Calculated properties

Q: What does MACE-MPA-0 (machine-learned potential) give for CdZnTe2 (P3m1)?
A: The volume per atom is 33.2 Å3/atom.